Calculated properties

post-perovskite MgGeO3 in Cmcm | HSE06+BSE | RI at 589 nm (incl. excitons): 1.984; vs measured: MgGeO3 (phase not stated): refractive index 1.741 (at 589 nm, least principal value)